Formula; Symmetry; Case; Method; Remark; Result
triclinic NbNa2F7; P-1, No. 2; nonmagnetic calculation; DFT (r2SCAN); -; calculated energy gap 5.5 eV
hexagonal SnLiP; P63mc, No. 186; -; r2SCAN+rVV10; -; "calculated density 3.93 g/cm3; formation energy with respect to competing phases 53 meV per atom; E_coh 3.24 eV atom⁻¹"
monoclinic BiCaSe2Br; C2/m, No. 12; wavelength: 355, thickness: 2000, diameter: 80, bias: 5, gap: HSE06, bands: semilocal, electron mobility: 30; a photodiode's simulation (drift-diffusion from r2SCAN and HSE06, with an input set by hand); with an input set by hand; "PD bandwidth 1.79 GHz; quantum efficiency at a wavelength of 355 nm 100 %; bandwidth-efficiency product (BEP) 1.79 GHz; J_sat 180.8 A/cm²"
rhombohedral InZnAsS; R3m, No. 160; temperature: 600, bands: hse06, carriers: holes, doping: 19; phonons at Γ and the response to a field (r2SCAN); -; "static dielectric constant used in AMSET 12.7; effective polar-optical-phonon (POP) energy 32 meV"
YFeAl4; Pmma; -; DFT (r2SCAN); -; "maximum local magnetic moment 1.34 μB; saturation magnetisation μ_0M_s 0.00 T; magnitude of the spin polarisation of the Fermi-level density of states 0.00 %; E(lowest non-FM order) − E(FM) -32 meV per magnetic atom"
orthorhombic Cu8GeS6; Pna21, No. 33; -; TASK; -; calculated difference between the minimum direct gap and the fundamental gap with the TASK functional 0.00 eV
monoclinic PtCo3O6; P2/m, No. 10; -; r2SCAN with the gap of HSE06, with independent particles; -; "k (film, λ = 365 nm) 1.13; real part of the film's complex refractive index at 365 nm 3.17"
(10-11) hexagonal Al5Sr5Si surface; P-6m2, No. 187; -; DFT (r2SCAN); -; E_surf 0.8 J/m²